Calculations on Li₂CuVO₄ [Pna2₁] with r²SCANh yield an E_f of -2.17 eV per atom.